* gaseous GeCl3(dmae), name: trichloro(2-dimethylaminoethoxy)germane: G0W0@ωB97X-D3(BJ)//ωB97X-D3(BJ) (remark: not checked against measurements) binding energy of the occupied level numbered 24 from the HOMO, degenerate sets counted once 25.5 eV, binding energy of the occupied level numbered 25 from the HOMO, degenerate sets counted once 29.8 eV, binding energy of the occupied level numbered 26 from the HOMO, degenerate sets counted once 31.3 eV